DFT results

According to TASK, P_C–H complex near the SiO<sub>2</sub>/4H-SiC(11-20) interface (depth 2.1 Å in 4H-SiC, interface 1) (remark: one site in one model; includes a wider rearrangement of the stack; the same calculation in HSE06 missed its lab check) has an ε(+2/0) − E<sub>VBM</sub>, 4H-SiC of 0.68 eV.